Calculated properties

GGA-PBEsol gives Ta3VO10 (Pm) (biaxial ε∥ = -1.5%, (001) plane) an electron band mass of 2.35 m_e.

WC gives CsTlHfF6 (P3m1) a cell volume per atom of 17 A^3/atom.